| Compound | Space group | Case | Functional | Remark | Energy of substitution [eV] |
|---|---|---|---|---|---|
| cubic CuO4Rh2 | Fd-3m | oxygen-site sulfur, 1-in-16 replacement | SevenNet-0 (machine-learned potential) | - | 1.50 |
| Zn2SiO4 | I-42d | C substituting for Si, 1 in 8 | r2SCAN+D3(BJ) | - | 6.11 |
| orthorhombic AsGa7Sb6 | Imm2 | antimony-site tin (site 3 of 3), 1-in-12 replacement | LDA | doubtful: it includes the strain energy of another functional's geometry | 0.61 |
| zinc-blende indium arsenide | F-43m | arsenic-site silicon, 1-in-16 replacement | PBEsol | - | 1.35 |
| Rb2LiAlH6 | Fm-3m | Cs substituting for Rb, 1 in 8 | r2SCAN | - | 0.20 |
| orthorhombic AuCa4Ga3 | Pmm2 | gold-site silver, 1-in-4 replacement | r2SCAN | - | 1.11 |
| MgCd2HgS4 | Pm | Ag substituting for Mg, 1 in 4 | SevenNet-l3i5+D3(BJ) (machine-learned potential) | - | 2.98 |
| rhombohedral Ga2MgPt2Zn2 | R-3m | platinum-site palladium, 1-in-8 replacement | HSE06 | - | 0.41 |
| Y5Ge3 | P63/mcm | Sc substituting for Y (8-fold site), 1 in 20 | r2SCAN | - | 0.09 |
| orthorhombic CaPd3Sb4Sr2 | C222 | palladium-site lithium (8-fold site), 1-in-9 replacement | r2SCAN | - | -0.35 |
| cubic chromium | Pm-3n | yttrium at a substitutional site (12-fold site), 1-in-32 replacement | AM05 | doubtful: it includes the strain energy of another functional's geometry | 4.33 |
| pyrite-type palladium pernitride | - | nitrogen-site arsenic, 1-in-32 replacement | r2SCAN | doubtful | 0.48 |